A C atom (in C5HF6O2; bonded to O and 2 C, and to O of the surface) of reacted hexafluoroacetylacetone (enol) (split into C5HF6O2 (on Ga and O) and H (on O)) on pristine β-Ga2O3(010) (coverage 0.73 × 10¹⁴ cm⁻²) was studied in HSE06 ΔSCF on r²SCAN+rVV10 geometries (remark: not checked against measurements; the surface is metastable, as it has a lower form; other products may be lower), where its C 1s ΔBE (ref. C in gas-phase hfacH, bonded to O and 2 C, bonds to non-H atoms 1.23, 1.43 and 1.54 Å) equals -0.35 eV.